DFT-PBEsol predicts that LaYAg2W4O16 [C2] has an energy of mixing ΔE_mix (reference states: LaAgW2O8 and YAgW2O8, both in space group C2/m) of 5.589 meV atom⁻¹.